Simulation summary

crystal  space group  theory  nearest neighbours (Fe–Fe) [Å]  nearest neighbours (Fe–Al) [Å]  nearest neighbours (Ti–Fe) [Å]
TiFe14Al  No. 65  r2SCAN meta-GGA  2.44  2.50  2.50